Ge1 O6 Si2 in #21 by DFT (PBEsol) (remark: doubtful: the cell and its end members may not have kept one structure) → ΔE_mix vs. P6222 SiO2 and P6222 GeO2 4.004 meV atom⁻¹